Calculated properties

At the DFT (PBE) level, ZrNb7N8 (space group C2/m, No. 12) (-1% isotropic strain within the (010) plane) shows a length of lattice vector a of 20.54 Å, a lattice constant b of 3.143 Å, a length of lattice vector c of 5.409 Å, a crystallographic density Dx of 8.168 g/cm3, an average nearest-neighbor distance ⟨dNN⟩ of 2.193 Å and a shortest bond length from N to its first coordination sphere of 2.163 Å.
According to HSE06@PBE, TlNaI2 (space group P4/mmm, No. 123) has a calculated minimum vertical band gap of 3.089 eV.